According to rev-vdW-DF2, the reaction Ir(C2H4)2(Cp)* → Ir(C2H4)(Cp)* + C2H4* on Ir(111) precovered with 1.2 (Cp) per nm² (1.61 nm² of surface per periodic cell) (remark: this method missed its lab check on clean surfaces' barriers; no saddle was found on the path) has an Ea along the proposed path (from the adsorbed reactant) of 1.52 eV and an E_max(proposed path) − E(gas-phase reactant) of 0.68 eV.